Calculated properties

[HSE06 (relaxed in HSE06)] hydrogen interstitial (H_i) in a-In-Ga-Zn-O with In:Ga:Zn = 4:1:1 (remark: a learned potential made the glass; not checked against measurements): standard deviation over sites of the lowest single-hop barrier (charge +1, the proton moves to another O) = 0.20 eV
[harmonic transition-state theory on optB88-vdW//rev-vdW-DF2] the reaction C2H2* → 2 CH* on Si-terminated NiSi2(111) (remark: the same calculation in rev-vdW-DF2 missed its lab check on barriers; a much lower path may exist): log10 of the forward rate constant in s⁻¹ (200 °C) = -7.6, log10 of the forward rate constant in s⁻¹ (300 °C) = -3.9, log10 of the forward rate constant in s⁻¹ (400 °C) = -1.3, log10 of the backward rate constant in s⁻¹ (300 °C, per site at unit coverages) = 4.5, log10 of the reaction probability per collision from the gas (300 °C) = -5.5
[harmonic transition-state theory on r2SCAN+rVV10//rev-vdW-DF2] *COOH → *CO₂ + *H on the Al/Co-terminated CoAl(110) facet (remark: the same calculation in rev-vdW-DF2 missed its lab check on barriers; the slab's lower magnetic state isn't used): log10 of the forward rate constant in s⁻¹ (200 °C) = 0.8, log10 of the forward rate constant in s⁻¹ (300 °C) = 3.0, log10 of the forward rate constant in s⁻¹ (400 °C) = 4.6, log10 of the backward rate constant in s⁻¹ (300 °C, per site at unit coverages) = -1.8
[B2GP-PLYP-D3(BJ)//ωB97X-D3(BJ)] the gas-phase dissociative ionization e⁻ + MoO(OMe)2 → MoO(OMe)⁺ + OCH3 + 2 e⁻ (remark: not checked against measurements; a ground state's spin is unsure): thermochemical threshold energy at 0 K = 11.59 eV